First-principles data

We ran HSE06 on the Mg<sub>Si</sub>-S<sub>O</sub> complex in quartz (silicon dioxide) [P3<sub>2</sub>21] (energetically preferred configuration in each charge state) (remark: not checked against measurements) and found that its formation energy relative to the unstrained crystal at -1.5% hydrostatic volume strain, charge -2, Fermi energy at the valence band edge is 112 meV, its formation energy relative to the unstrained crystal at +1.5% hydrostatic volume strain, charge -2, Fermi energy at the valence band edge is -112 meV, its E<sub>form</sub>(ε<sub>biax</sub> = -2%) − E<sub>form</sub>(ε<sub>biax</sub> = 0), (001) plane, q = -2, E<sub>F</sub> = E<sub>V</sub> is 320 meV, its E<sub>form</sub>(ε<sub>biax</sub> = +2%) − E<sub>form</sub>(ε<sub>biax</sub> = 0), (001) plane, q = -2, E<sub>F</sub> = E<sub>V</sub> is -336 meV, its ΔE<sub>form</sub> (-1% strain, uniaxial stress ∥ [100], q = -2, E<sub>F</sub> at VBM, most stable orientation) is 28 meV and its ΔE<sub>form</sub> (+1% strain, uniaxial stress ∥ [100], q = -2, E<sub>F</sub> at VBM, most stable orientation) is -140 meV.
When iridium monosilicide [Pnma] (structure type MnP, lattice parameters b < a < c, [010] tensile test under uniaxial stress conditions) is calculated with r2SCAN (remark: past the first instability in r2SCAN), the true stress at 30% elongation is 22.0 GPa.
We ran HSE06 on r2SCAN geometries on As vacancy at the Ga-type core of the Frank partial of vacancy character in gallium(III) arsenide [F-43m] (b = 1/3⟨111⟩, line direction ⟨110⟩, stacking fault on (111), lowest-energy core structure found, one defect per 16.0 Å of dislocation line) (remark: not checked against measurements) and found that its equilibrium charge state q at the dislocation core for E<sub>F</sub> = E<sub>VBM</sub> + E<sub>g</sub>/2 is -1 e, its equilibrium charge state q in the bulk for E<sub>F</sub> = E<sub>VBM</sub> + E<sub>g</sub>/2 is 1 e, its Fermi level above the bulk VBM at which the defect in the bulk changes between charge states +3 and +1 is 0.08 eV, its Fermi level above the bulk VBM at which the defect in the bulk changes between charge states +1 and -1 is 0.80 eV and its Fermi level above the bulk VBM at which the defect in the bulk changes between charge states -1 and -3 is 1.13 eV.
When V_O with NH added, near the amorphous HfO<sub>2</sub>/amorphous SiO<sub>2</sub> interface (d<sub>int</sub> = 0.3 Å (in a-HfO<sub>2</sub>, from interface #1)) is calculated with HISS (remark: one site in one model; the same calculation in HSE06 missed its lab check), the +2/0 CTL referenced to the VBM of amorphous HfO<sub>2</sub> is 1.56 eV.
We ran HSE06-D3(BJ)//r2SCAN+rVV10 with a CCSD(T) cluster correction on the reaction N-H* + SiHMe(OEt)2 → N-SiHMe(OEt)* + EtOH (first ligand exchange) on β-Si<sub>3</sub>N<sub>4</sub>(0001) surface with 6.0 NH<sub>2</sub>/nm² and 6.0 NH/nm² (lateral cell size 1.50 nm²) (remark: not checked against measurements) and found that its reactant adsorption energy (negative if bound) is -0.73 eV, its E(separated products) − E(separated reactants) is -0.03 eV, its reaction energy from isolated reactants to adsorbed products (before desorption) is -0.17 eV and its energy cost of releasing the product molecule from the surface into the gas phase is 0.14 eV.
We ran HSE06 ΔSCF on r2SCAN+rVV10 geometries on a surface Hf atom (bonded to 5 F and 2 O, and to Cl of the adsorbate; 1.1 Å below the adsorbate-free surface's top heavy atom) beside intact adsorbed AlCl3 on fluorinated monoclinic HfO<sub>2</sub>(-111) with a surface F density of 18.3 × 10¹⁴ cm⁻² (θ = 0.76 nm⁻²) (remark: its lab check passed, but had no case like this; the surface is metastable, as it has a lower form; a bond of the surface opens; less sure, as electrons probably drifted into a level that the hole pulls down; less sure for a transition metal in a compound) and found that its ΔBE(Hf 4f7/2) vs. the substrate peak is 2.19 eV.
When the Ir<sub>Si</sub> defect in silicon (uncharged, spin magnetic moment 1 μ<sub>B</sub>) is calculated with HSE06 (partly with r2SCAN force constants) + T-matrix (remark: not checked against measurements; leaves out scattering by the defect's spin or reorientation; rough, as its electronic state depends on the k-points), the f<sub>res</sub>,min from the phonon scattering phase shifts, sharp or broad resonance is 1.7 THz.
When 2H-MoTe2 (P63/mmc) with Br on 1% of the Te sites (2.6×10²⁰ cm⁻³) (bulk layered crystal, periodic array of neutral dopants, at the undoped r2SCAN+rVV10 lattice, site symmetry m, no spin-orbit coupling) is calculated with LAK on r2SCAN+rVV10 geometries (remark: not checked against measurements; another form is close in energy, and other methods may prefer it; one dopant per cell can't show mixed charge states), the number of mobile carriers per dopant in the bands of the host is 0.00.
When the gas-phase ion-pair formation e⁻ + MgCp(OtBu) → Mg(OtBu)⁺ (rearranged) + Cp⁻ + e⁻ is calculated with ωB97M-V//ωB97X-D3(BJ) (remark: not checked against measurements), the thermochemical threshold at 0 K is 8.79 eV.
When the Zn<sub>Sn</sub> defect in rutile stannic oxide [P4<sub>2</sub>/mnm] (charge 0, spin 1, about C2v symmetry, nucleus: Sn with 6 O at 1.99 to 2.16 Å, 2.16 Å from the atom with the most spin, mean of 2 alike) is calculated with HSE06 (remark: a lower, rearranged state exists; the isotropic part lacks core polarization), the A(¹¹⁹Sn) principal value (smallest in magnitude) is 57.5 MHz, the principal ¹¹⁹Sn hyperfine coupling constant of intermediate magnitude is 60.4 MHz and the largest-magnitude principal value of the ¹¹⁹Sn hyperfine tensor is 68.5 MHz.
We ran HSE06 on the Mg<sub>Ga</sub>-Zn<sub>Ga</sub> complex in gallium(III) nitride (total magnetic moment 2 μB for q = 0 and 1 μB for q = -1) (remark: depends on the cell's size; from an extrapolated curve; such barriers missed their lab check, and real ones can be far lower) and found that its classical hole-capture energy barrier from the crossing of the configuration-coordinate curves, initial charge -1 is 0.00 eV.
We ran HISS on an O vacancy near the interface of SiO<sub>2</sub> on polar Al<sub>0.25</sub>Ga<sub>0.75</sub>N surfaces (1.4 Å into the amorphous SiO2 from interface 1, the metal face, (0001), of Al0.25Ga0.75N against SiO2, at a site bonded to 1 Ga + 2 Si, Fermi level at the VBM of Al0.25Ga0.75N, against O2 molecules) (remark: one site in one model; includes a wider rearrangement of the stack; not converged with the cell's size; not checked against measurements) and found that its defect formation energy E<sub>f</sub> for q = +2 is -1.50 eV and its defect formation energy E<sub>f</sub> for q = 0 is 5.15 eV.
We ran ωB97M-V//ωB97X-D3(BJ) on the gas-phase ligand exchange Ta(N(CH3)2)5 + AlH(CH3)2 → TaH(N(CH3)2)4 + Al(N(CH3)2)(CH3)2 (remark: not checked against measurements) and found that its enthalpy change at 298 K from the separated reactants to the singlet activated complex of step 2 of 2 is -128.6 kJ mol⁻¹.
We ran PBEsol on F diffusion along the coincidence interface of Cu(111) with N-terminated TiN(111) (matched at 4:3 surface cells, rotated by 30°, TiN strained by -2.4% and -2.4%) (remark: the same calculation in r2SCAN missed its lab check; an idealized interface) and found that its energy difference between substitutional F and the most stable state of F there is 0.00 eV and its energy of the F_Cu–V_Cu pair relative to the most stable F state there is 0.28 eV.
When a C atom (in a molecule with no bond to the surface; bonded to H, O and C) of intact adsorbed benzaldehyde on H/Ru(0001) (1 ML, fcc hollow) (θ = 0.99 nm⁻²) is calculated with r2SCAN ΔSCF on r2SCAN+rVV10 geometries (remark: not checked against measurements; a charge-transfer final state, so the main line may lie higher), the core-level C 1s binding-energy shift (relative to C bonded to H, O and C in gaseous benzaldehyde, after adding the adsorbate-free surface's work function) is -2.32 eV and the final-state (screening) part of the C 1s shift (relative to C bonded to H, O and C in gaseous benzaldehyde, after adding the adsorbate-free surface's work function) is -2.67 eV.
When a surface O atom (bonded to H and Zr, and to In of the adsorbate; accepting an H bond from O; 0.3 Å below the adsorbate-free surface's top heavy atom) beside the adsorbed product of the step O-H* + InMe3 → O-InMe2* + CH4 on hydroxyl-covered m-ZrO<sub>2</sub>(-111) with terminal OH at 2.3/nm², bridging OH at 2.3/nm² and H<sub>2</sub>O at 2.3/nm² (θ = 0.75 nm⁻²) is calculated with PBEsol ΔSCF on r2SCAN+rVV10 geometries (remark: its lab check passed, but had no case like this; the product may have lower forms), the O 1s core ionization energy (relative to the vacuum level of the surface with no adsorbate, calibrated using one experimental peak) is 536.30 eV and the ΔBE(O 1s) vs. the substrate peak is 1.65 eV.
When the aqueous cleavage of the Sn-O bond of Sn(OH)3-OSn(OH)3 (a cluster model of SnO2) by H3PO4 (4 further explicit waters, etchant at 1 mol/L, a path on which the metal first binds the new group) is calculated with ωB97M-V/SMD//B3LYP-D4 (remark: this method missed its lab check; includes the metal's uptake of water; the metal may hold too few waters; forms with a further bridge, which can be much lower, were left out), the free energy of the pre-reaction complex with respect to the isolated reactants at 25 °C is -108.8 kJ mol⁻¹, the Gibbs free energy of the first transition state (Sn-O bond formation) relative to the separated reactants at 25 °C is -80.0 kJ mol⁻¹, the relative free energy of the pre-cleavage intermediate carrying a new non-aqua ligand on the metal (25 °C, sum of isolated reactants set to zero) is -124.3 kJ mol⁻¹ and the Gibbs energy ΔG of the post-reactive complex relative to the reactants at infinite separation (25 °C) is -97.8 kJ mol⁻¹.
We ran RPBE//r2SCAN+rVV10 on the ligand transfer F* + AlCl(CH3)2 → Cl* + AlF(CH3)2, which hands Cl to a top Al atom (originally bonded to 5 F) on alpha-AlF<sub>3</sub>(11-20) (A = 1.39 nm² per surface cell) (remark: r2SCAN+rVV10 missed its lab check on barriers; a higher saddle may lie on the way; a lower path may exist; a more strongly bound state lies off this path) and found that its overall barrier including desorption (largest rise from any state to a later one) is 1.09 eV.
We ran HSE06 on the Ru<sub>Ti</sub> defect in tetragonal STO (total magnetic moment 2 μB for q = +2 and 3 μB for q = +1) (remark: depends on the cell's size; may include a distortion of the host itself; such energies were too low in their lab check) and found that its E<sub>em</sub> for electron capture at q = +2 (vertical, if radiative) is 2.09 eV and its vertical absorption energy for exciting a valence band electron to the defect at charge +2 is 1.26 eV.
When B on C's site next to Be on C's site in C [Fd-3m] (in its lowest form at each charge) is calculated with DD-r2SCAN, the lowest principal value of the force dipole tensor at defect charge q = 0 (positive when it dilates the crystal) is 8.1 eV, the intermediate principal elastic dipole component, charge 0 (sign convention: positive = expansive) is 18.9 eV and the largest principal value of the elastic dipole tensor in charge state 0 (positive for lattice expansion) is 27.0 eV.
When the reaction Ir(MeCp)(chd)* + H* → Ir(chd)* + MeCpH* on Ir(100) (MeCpH: 1-methylcyclopentadiene, chd: 1,3-cyclohexadiene) is calculated with harmonic transition-state theory on RPBE//rev-vdW-DF2 (remark: the saddle is only one stage's, and another may be higher; the barrier may be far too high, as the path may not begin at the reactant's lowest pose; DFT didn't follow the whole path), the log10(k<sub>rev</sub>/s⁻¹) at 300 °C, per site at unit coverages is -3.5.
When B diffusion along the Σ17 (530)[001] symmetric tilt grain boundary in bcc Mo is calculated with RPBE (remark: the same calculation in r2SCAN missed its lab check), the activation enthalpy of diffusion in the [001] direction, including any defect formation enthalpy is 2.37 eV, the activation enthalpy of diffusion in the [3-50] direction, including any defect formation enthalpy is 2.44 eV, the activation energy in the easiest direction minus the bulk value is 1.17 eV and the activation energy in the easiest direction minus the bulk value, plus the segregation energy is -1.79 eV.
We ran rev-vdW-DF2//r2SCAN+rVV10 on the reaction 1/2 Br2(g) → Br(surface) on reconstructed clean C54-TiSi<sub>2</sub>(001) after adsorption of 7.7 Br per nm² (A = 1.57 nm² per surface cell) (remark: not checked against measurements; a rebuilt layer, which a real surface needn't reach) and found that its integral reaction energy at this coverage, averaged from zero coverage is -2.00 eV and its mean energy of reaction for raising the coverage from 5.1 per nm² to this value is -1.22 eV.
We ran r2SCAN on an O atom (bonded to 1 In and 2 Ga; 2.53 Å from the defect) at interstitial H (charge +1; as a hydroxyl; nearest metals In at 2.7 Å, In at 2.7 Å, In at 2.8 Å, Ga at 3.0 Å and Ga at 3.4 Å) in amorphous In-Ga-O with In:Ga = 1:1 (remark: such values missed their lab check; a learned potential made the glass) and found that its ¹⁷O quadrupolar coupling constant C_Q is 5.87 MHz and its quadrupole asymmetry parameter η is 0.57.